{"compound": "zinc-blende GaAs", "space_group": "F-43m", "system": "interstitial H, charge +1, atom: As with 1 H at 1.53 Å and 3 Ga at 2.47 Å, 1.5 Å from the defect", "method": "r2SCAN", "QTAIM atomic charge of As in the ground state [e]": -0.22, "Bader charge difference Δq of As (defective minus pristine crystal) [e]": 0.45}